First-principles data

Crystal & Case & Functional & Remark & Energy barrier for the molecule to penetrate the adlayer, relative to the gas phase [eV] \\
\hline
MoO2Br2 adsorbed on Si-terminated tetragonal MoSi2(112) precovered with 6.5 CH3 per nm² & 1.24 nm² cell & optB88-vdW//rev-vdW-DF2 & the layer has a lower arrangement that the search missed; may include a further rebuilding of the surface; a rough estimate, and no saddle; the path's top lies elsewhere & 0.08 \\